Within HSEsol, CaCr4S8 [R-3m] (spins ferromagnetic) is found to have a magnetic moment per atom of 0.80 μ_B/atom.
Within DFT (PBEsol), orthorhombic Hf2TiVN4 [#65] (+2% (001) biaxial strain) is found to have a magnetic moment per atom of 0.12 μ_B/atom.